With r²SCAN+rVV10 with HSE06 band edges, we obtain for HfSeS on antimonene a ΔEc (HfSeS relative to antimonene) of -1.18 eV.

With r²SCAN+rVV10 with HSE06 band edges, we obtain for WTeSe/InSe bilayer a ΔEc (WTeSe relative to InSe) of 0.127 eV.

With r²SCAN+rVV10 with HSE06 band edges, we obtain for WSeTe on HfNI a ΔEc (WSeTe relative to HfNI) of 0.692 eV.

With r²SCAN+rVV10 with HSE06 band edges, we obtain for HgI₂/PtSe₂ bilayer a ΔEc (HgI₂ relative to PtSe₂) of 0.220 eV.

With r²SCAN+rVV10 with HSE06 band edges, we obtain for MgAl₂S₄/HfSeS bilayer a ΔEc (MgAl₂S₄ relative to HfSeS) of 1.82 eV.

Calculations on CH/HfS₃ bilayer with r²SCAN+rVV10 with HSE06 band edges (remark: unreliable, as it has next to no gap) yield a ΔEc (CH relative to HfS₃) of 3.55 eV.

Calculations on ScOBr/antimonene bilayer with r²SCAN+rVV10 with HSE06 band edges yield a ΔEc (ScOBr relative to antimonene) of 0.113 eV.

With r²SCAN+rVV10 with HSE06 band edges, we obtain for BiOCl/phosphorene bilayer a ΔEc (BiOCl relative to phosphorene) of -0.833 eV.

Calculations on LaOI/SnSe₂ bilayer with r²SCAN+rVV10 with HSE06 band edges yield a ΔEc (LaOI relative to SnSe₂) of 2.57 eV.

With r²SCAN+rVV10 with HSE06 band edges, we obtain for CdI₂/HfS₂ bilayer a ΔEc (CdI₂ relative to HfS₂) of 1.32 eV.

Calculations on Ca(OH)₂/PtSSe bilayer with r²SCAN+rVV10 with HSE06 band edges yield a ΔEc (Ca(OH)₂ relative to PtSSe) of 2.83 eV.

With r²SCAN+rVV10 with HSE06 band edges, we obtain for TiNBr/CdPSe₃ bilayer a ΔEc (TiNBr relative to CdPSe₃) of -1.48 eV.

With r²SCAN+rVV10 with HSE06 band edges, we obtain for MoₓW₁₋ₓSe₂ (x = 0.25)/WSSe bilayer a ΔEc (Mo₀.₂₅W₀.₇₅Se₂ relative to WSSe) of -0.265 eV.

Calculations on CaFI on ZrS2 with r²SCAN+rVV10 with HSE06 band edges yield a ΔEc (CaFI relative to ZrS₂) of 3.21 eV.

With r²SCAN+rVV10 with HSE06 band edges, we obtain for AlOCl/GaS bilayer a ΔEc (AlOCl relative to GaS) of 2.11 eV.

Calculations on PdS₂/WSe₂ bilayer with r²SCAN+rVV10 with HSE06 band edges yield a ΔEc (PdS₂ relative to WSe₂) of -0.461 eV.

Calculations on WSe₂/MoSi₂N₄ bilayer with r²SCAN+rVV10 with HSE06 band edges yield a ΔEc (WSe₂ relative to MoSi₂N₄) of 0.0939 eV.

Calculations on MoTe₂/ZrS₂ bilayer with r²SCAN+rVV10 with HSE06 band edges (remark: unreliable, as it has next to no gap) yield a ΔEc (MoTe₂ relative to ZrS₂) of 1.12 eV.

Calculations on LaOBr/PtSeTe bilayer with r²SCAN+rVV10 with HSE06 band edges yield a ΔEc (LaOBr relative to PtSeTe) of 1.27 eV.

With r²SCAN+rVV10 with HSE06 band edges, we obtain for MoTe₂/GeH bilayer a ΔEc (MoTe₂ relative to GeH) of -0.554 eV.

With r²SCAN+rVV10 with HSE06 band edges, we obtain for PtSTe/MoₓW₁₋ₓSe₂ (x = 0.25) bilayer a ΔEc (PtSTe relative to Mo₀.₂₅W₀.₇₅Se₂) of -0.193 eV.

With r²SCAN+rVV10 with HSE06 band edges, we obtain for WSe₂/BiI₃ bilayer a ΔEc (WSe₂ relative to BiI₃) of 1.12 eV.

Calculations on MoTeSe on WSSe with r²SCAN+rVV10 with HSE06 band edges yield a ΔEc (MoTeSe relative to WSSe) of -0.827 eV.

Calculations on PbBi₂Te₄/GeSe bilayer with r²SCAN+rVV10 with HSE06 band edges (remark: unreliable, as it has next to no gap) yield a ΔEc (PbBi₂Te₄ relative to GeSe) of -1.75 eV.